Computed values

| Crystal | Symmetry | measured | Theory | Remark | Result |
|---|---|---|---|---|---|
| Ag2NiF4 | I4/mmm | - | r2SCAN+rVV10 | - | largest atom-resolved magnetic moment 1.66 Bohr magnetons; magnetic polarization J 0.00 T; energy of the lowest non-ferromagnetic order relative to the ferromagnetic state -91 meV per magnetic atom |
| Cu3MnTe2S2 | Cmm2 | - | DFT (r2SCAN) | - | largest atom-resolved magnetic moment 2.97 Bohr magnetons; magnetic polarization J 0.13 T; unsigned degree of spin polarisation at E_F 76 %; energy of the lowest non-ferromagnetic order relative to the ferromagnetic state 16 meV per magnetic atom |
| MnCoB | Pbam | - | DFT (r2SCAN) | - | largest atom-resolved magnetic moment 2.98 Bohr magnetons; magnetic polarization J 1.67 T; unsigned degree of spin polarisation at E_F 40 %; energy of the lowest non-ferromagnetic order relative to the ferromagnetic state 49 meV per magnetic atom |
| GdAg2 | Imma | - | DFT (r2SCAN) | - | largest atom-resolved magnetic moment 7.28 Bohr magnetons; magnetic polarization J 1.34 T; unsigned degree of spin polarisation at E_F 10 %; energy of the lowest non-ferromagnetic order relative to the ferromagnetic state 4 meV per magnetic atom |
| Ni2CoTeO6 | R3 | - | DFT (r2SCAN) | - | largest atom-resolved magnetic moment 2.51 Bohr magnetons; magnetic polarization J 0.33 T; energy of the lowest non-ferromagnetic order relative to the ferromagnetic state -16 meV per magnetic atom |
| Mg2Cr(PO4)2 | P-1 | - | r2SCAN+U | the magnetic order is undecided | largest atom-resolved magnetic moment 3.08 Bohr magnetons; magnetic polarization J 0.32 T; energy of the lowest non-ferromagnetic order relative to the ferromagnetic state 0.0 meV per magnetic atom |
| EuBeSiS4 | I222 | - | r2SCAN+rVV10 | - | largest atom-resolved magnetic moment 6.88 Bohr magnetons; magnetic polarization J 0.56 T; energy of the lowest non-ferromagnetic order relative to the ferromagnetic state 2 meV per magnetic atom |
| Mn2CoNi | P4/mmm | - | DFT (r2SCAN) | - | largest atom-resolved magnetic moment 3.41 Bohr magnetons; magnetic polarization J 2.20 T; unsigned degree of spin polarisation at E_F 79 %; energy of the lowest non-ferromagnetic order relative to the ferromagnetic state 89.7 meV per magnetic atom |
| Rb3Mn2P2Cl | I4mm | - | r2SCAN+rVV10 | - | largest atom-resolved magnetic moment 3.94 Bohr magnetons; magnetic polarization J 0.00 T; energy of the lowest non-ferromagnetic order relative to the ferromagnetic state -405 meV per magnetic atom |
| Mn2Cu4GaAl | P4/mmm | - | DFT (r2SCAN) | - | largest atom-resolved magnetic moment 3.78 Bohr magnetons; magnetic polarization J 0.87 T; unsigned degree of spin polarisation at E_F 6 %; energy of the lowest non-ferromagnetic order relative to the ferromagnetic state 73 meV per magnetic atom |
| Rb3MnO4 | P2_1/m | - | r2SCAN+U | the magnetic order is undecided | largest atom-resolved magnetic moment 1.55 Bohr magnetons; magnetic polarization J 0.15 T; energy of the lowest non-ferromagnetic order relative to the ferromagnetic state 0.0 meV per magnetic atom |
| ZnMn4O5 | I-4 | - | r2SCAN+U | - | largest atom-resolved magnetic moment 3.99 Bohr magnetons; magnetic polarization J 0.00 T; energy of the lowest non-ferromagnetic order relative to the ferromagnetic state -142 meV per magnetic atom |
| NiVO(PO4) | C2/m | - | r2SCAN+U | - | largest atom-resolved magnetic moment 1.72 Bohr magnetons; magnetic polarization J 0.27 T; energy of the lowest non-ferromagnetic order relative to the ferromagnetic state -14 meV per magnetic atom |
| CsCoS2 | I-42d | - | DFT (r2SCAN) | - | largest atom-resolved magnetic moment 1.99 Bohr magnetons; magnetic polarization J 0.00 T; unsigned degree of spin polarisation at E_F 0.0 %; energy of the lowest non-ferromagnetic order relative to the ferromagnetic state -153 meV per magnetic atom |
| La3Pt2Sn3 | P-6 | - | DFT (r2SCAN) | - | largest atom-resolved magnetic moment 0.07 Bohr magnetons; magnetic polarization J 0.00 T; unsigned degree of spin polarisation at E_F 0.0 %; energy of the lowest non-ferromagnetic order relative to the ferromagnetic state -11 meV per magnetic atom |
| KMnO2 | Pmc2_1 | - | r2SCAN+U | - | largest atom-resolved magnetic moment 3.30 Bohr magnetons; magnetic polarization J 0.00 T; energy of the lowest non-ferromagnetic order relative to the ferromagnetic state -47 meV per magnetic atom |
| SrMoO3 | P2_1/m | - | r2SCAN+U+rVV10 | - | largest atom-resolved magnetic moment 1.03 Bohr magnetons; magnetic polarization J 0.00 T; energy of the lowest non-ferromagnetic order relative to the ferromagnetic state -105 meV per magnetic atom |
| SrGeIrO6 | P312 | - | DFT (r2SCAN) | the magnetic order is undecided | largest atom-resolved magnetic moment 1.08 Bohr magnetons; magnetic polarization J 0.00 T |
| AlCrF6 | Fm-3m | - | r2SCAN+U+rVV10 | - | largest atom-resolved magnetic moment 2.40 Bohr magnetons; magnetic polarization J 0.00 T; energy of the lowest non-ferromagnetic order relative to the ferromagnetic state -1 meV per magnetic atom |
| MnAu | P4/nmm | MnAu (body-centred tetragonal, c/a < 1, P4/mmm): ordered moment = 4.2 μB (for Mn) | DFT (r2SCAN) | - | largest atom-resolved magnetic moment 4.08 Bohr magnetons; magnetic polarization J 0.00 T; unsigned degree of spin polarisation at E_F 0.0 %; energy of the lowest non-ferromagnetic order relative to the ferromagnetic state -179 meV per magnetic atom |
| Li7Zr2Tl3 | I4/mmm | - | DFT (r2SCAN) | the magnetic order is undecided | largest atom-resolved magnetic moment 0.28 Bohr magnetons; magnetic polarization J 0.00 T; unsigned degree of spin polarisation at E_F 0.0 %; energy of the lowest non-ferromagnetic order relative to the ferromagnetic state -4 meV per magnetic atom |
| Na4Ni3InO8 | C2/m | - | DFT (r2SCAN) | - | largest atom-resolved magnetic moment 1.25 Bohr magnetons; unsigned degree of spin polarisation at E_F 100 % |
| KV2H5 | C2/m | - | DFT (r2SCAN) | - | largest atom-resolved magnetic moment 1.62 Bohr magnetons; magnetic polarization J 0.00 T; energy of the lowest non-ferromagnetic order relative to the ferromagnetic state -315 meV per magnetic atom |
| RbMn2NTe | I4mm | - | DFT (r2SCAN) | - | largest atom-resolved magnetic moment 3.54 Bohr magnetons; magnetic polarization J 0.00 T; energy of the lowest non-ferromagnetic order relative to the ferromagnetic state -448.4 meV per magnetic atom |